Task: estimate the r²SCAN+rVV10 result for C₁₈H₁₂Fe₂O₇S (space group #2).
Answer: average partial charge on iron by Bader partitioning 0.84 e, average partial charge on hydrogen by Bader partitioning 0.07 e, average partial charge on carbon by Bader partitioning 0.33 e, average partial charge on oxygen by Bader partitioning -1.19 e and average partial charge on sulfur by Bader partitioning -0.22 e

Q: What does r²SCAN+rVV10 give for C3H6O2 (space group P21/c)?
A: The average partial charge on carbon by Bader partitioning is 0.55 e, the average partial charge on hydrogen by Bader partitioning is 0.14 e and the average partial charge on oxygen by Bader partitioning is -1.25 e.

Task: estimate the r²SCAN+U result for EuMn₂O₅ (space group #55).
Answer: average partial charge on europium by Bader partitioning 2.12 e, average partial charge on manganese by Bader partitioning 1.91 e and average partial charge on oxygen by Bader partitioning -1.19 e

Q: What does r2SCAN give for Ba₄Al₃Ge (space group #25)?
A: The average partial charge on barium by Bader partitioning is 1.11 e, the average partial charge on aluminum by Bader partitioning is -0.83 e and the average partial charge on germanium by Bader partitioning is -1.96 e.

Task: estimate the r2SCAN result for Na₂PbF₄ (space group #227).
Answer: average partial charge on sodium by Bader partitioning 0.90 e, average partial charge on lead by Bader partitioning 1.53 e and average partial charge on fluorine by Bader partitioning -0.83 e

Q: What does r²SCAN+rVV10 give for 2H-WS₂?
A: The average partial charge on tungsten by Bader partitioning is 1.46 e and the average partial charge on sulfur by Bader partitioning is -0.73 e.

Task: estimate the r2SCAN result for ErAgPb (space group #189).
Answer: average partial charge on erbium by Bader partitioning 1.55 e, average partial charge on silver by Bader partitioning -0.45 e and average partial charge on lead by Bader partitioning -1.10 e

Q: What does r2SCAN give for K2Mg2Be3F12 (space group P213)?
A: The average partial charge on potassium by Bader partitioning is 0.92 e, the average partial charge on magnesium by Bader partitioning is 1.80 e, the average partial charge on beryllium by Bader partitioning is 1.78 e and the average partial charge on fluorine by Bader partitioning is -0.90 e.

Q: What does r2SCAN give for CaTaIr2Al (space group I-4m2)?
A: The average partial charge on calcium by Bader partitioning is 1.43 e, the average partial charge on tantalum by Bader partitioning is 1.31 e, the average partial charge on iridium by Bader partitioning is -2.34 e and the average partial charge on aluminum by Bader partitioning is 1.95 e.

Task: estimate the r²SCAN+rVV10 result for RbIn₂AcI₆ (space group #146).
Answer: average partial charge on rubidium by Bader partitioning 0.84 e, average partial charge on indium by Bader partitioning 0.65 e, average partial charge on actinium by Bader partitioning 2.05 e and average partial charge on iodine by Bader partitioning -0.70 e

Q: What does r2SCAN give for Yb₅Ni₄Sn₁₀ (space group #127)?
A: The average partial charge on ytterbium by Bader partitioning is 1.37 e, the average partial charge on nickel by Bader partitioning is -0.63 e and the average partial charge on tin by Bader partitioning is -0.43 e.

Q: What does r2SCAN give for Ti4AlCN2 (space group P63/mmc)?
A: The average partial charge on titanium by Bader partitioning is 1.60 e, the average partial charge on aluminum by Bader partitioning is -0.84 e, the average partial charge on carbon by Bader partitioning is -1.90 e and the average partial charge on nitrogen by Bader partitioning is -1.82 e.

Task: estimate the r2SCAN result for CaNiRhSi₂ (space group #119).
Answer: average partial charge on calcium by Bader partitioning 1.39 e, average partial charge on nickel by Bader partitioning -0.37 e, average partial charge on rhodium by Bader partitioning -1.23 e and average partial charge on silicon by Bader partitioning 0.10 e

Task: estimate the r²SCAN+rVV10 result for Pd₄Te₃Br₄ (space group #2).
Answer: average partial charge on palladium by Bader partitioning 0.09 e, average partial charge on tellurium by Bader partitioning 0.43 e and average partial charge on bromine by Bader partitioning -0.41 e

Q: What does r2SCAN give for Sr₂Al₂Ge₂P (space group #12)?
A: The average partial charge on strontium by Bader partitioning is 1.42 e, the average partial charge on aluminum by Bader partitioning is 1.74 e, the average partial charge on germanium by Bader partitioning is -2.10 e and the average partial charge on phosphorus by Bader partitioning is -2.13 e.

Q: What does r2SCAN give for ScZr₇ (space group #225)?
A: The average partial charge on scandium by Bader partitioning is 1.14 e and the average partial charge on zirconium by Bader partitioning is -0.16 e.

Task: estimate the r2SCAN result for Zr₂Fe₂Zn (space group #71).
Answer: average partial charge on zirconium by Bader partitioning 1.30 e, average partial charge on iron by Bader partitioning -1.04 e and average partial charge on zinc by Bader partitioning -0.51 e

Q: What does r2SCAN give for Hf₅C₄N (space group #71)?
A: The average partial charge on hafnium by Bader partitioning is 2.09 e, the average partial charge on carbon by Bader partitioning is -2.13 e and the average partial charge on nitrogen by Bader partitioning is -1.91 e.

Q: What does r²SCAN+rVV10 give for FrAg₂AuS₂ (space group #12)?
A: The average partial charge on francium by Bader partitioning is 0.83 e, the average partial charge on silver by Bader partitioning is 0.27 e, the average partial charge on gold by Bader partitioning is -0.05 e and the average partial charge on sulfur by Bader partitioning is -0.66 e.

Task: estimate the r²SCAN+rVV10 result for C₂H₃N (space group #14).
Answer: average partial charge on carbon by Bader partitioning 0.50 e, average partial charge on hydrogen by Bader partitioning 0.11 e and average partial charge on nitrogen by Bader partitioning -1.35 e

Task: estimate the r2SCAN result for Sc₄Zr₂Sn₃C₃ (space group #15).
Answer: average partial charge on scandium by Bader partitioning 1.61 e, average partial charge on zirconium by Bader partitioning 1.69 e, average partial charge on tin by Bader partitioning -1.04 e and average partial charge on carbon by Bader partitioning -2.24 e

Task: estimate the r²SCAN+rVV10 result for BaInBi₄ (space group #216).
Answer: average partial charge on barium by Bader partitioning 1.27 e, average partial charge on indium by Bader partitioning 0.18 e and average partial charge on bismuth by Bader partitioning -0.36 e

Q: What does r²SCAN+rVV10 give for Sn2Bi (space group Fmmm)?
A: The average partial charge on tin by Bader partitioning is 0.07 e and the average partial charge on bismuth by Bader partitioning is -0.14 e.

Task: estimate the r2SCAN result for Nb₃Ru₄Ge (space group #166).
Answer: average partial charge on niobium by Bader partitioning 1.16 e, average partial charge on ruthenium by Bader partitioning -0.89 e and average partial charge on germanium by Bader partitioning 0.07 e